First-principles data

Q: What does HSE06 hybrid DFT give for ordered InP₀.₄As₀.₆ (I-4m2)?
A: The volume is 27 Å³/atom.

Q: What does rVV10 give for Mo3HfS7Te (P3m1)?
A: The density of states within about 0.4 eV of the Fermi level is 0.167 states/eV per atom, the shear modulus (Hill average) is 26.93 GPa, the Young's modulus (Hill average) is 69.02 GPa, the elastic constant C11 is 165.4 GPa, the elastic constant C12 is 59.13 GPa and the elastic constant C13 is 11.95 GPa.

Task: estimate the HSE06 hybrid DFT result for AgCuHgGeSe₄ (I-4) (+0.5% equibiaxial strain in (100)).
Answer: calculated smallest direct gap 0.408 eV

Q: What does BEEF-vdW give for InGeSb (P213)?
A: The formation energy is 0.2 eV/atom.

Q: What does r2SCAN meta-GGA give for VWP₂ (Imm2)?
A: The electron-phonon coupling constant λ is 0.350 and the electrons' mean free path at 300 K is 6.592 nm.

Q: What does r2SCAN meta-GGA give for strontium hexafluoroplumbate(IV) (P312)?
A: The formation energy is -2.9 eV/atom.

Task: estimate the DFT-LDA result for Al₃As₂Sb (I-4m2).
Answer: formation energy -0.3 eV/atom

Q: What does GGA-PBEsol give for BaMgAu2Ga2 (P-3m1) (remark: doubtful)?
A: The resistivity from phonons at 300 K (along c) is 455.3 μΩ cm.

Task: estimate the r2SCAN meta-GGA result for Li₂Ag₂TiS₄ (I-42m).
Answer: mean electronic relative permittivity 5.162 and long-wavelength refractive index (mean over directions) 2.272

Task: estimate the DFT-LDA result for LiAgAl₂Te₄ (I-4).
Answer: hole mass (harmonic mean over directions) 0.368 m_e, shear modulus (Hill average) 15.35 GPa, Young's modulus (Hill average) 41.06 GPa, elastic constant C11 55.83 GPa and elastic constant C12 33.85 GPa

Q: What does r2SCAN meta-GGA give for Ca₈Cd₃Ag (P422) (lattice fixed to that of Ca₈Zn₃Ag)?
A: The lowest optical phonon at the zone centre (negative if imaginary) is 17.25 cm⁻¹.

Task: estimate the GGA-PBEsol result for Sn₃PbS₃Se (Pmmm).
Answer: highest zone-centre vibration of the computed cell 219.7 cm⁻¹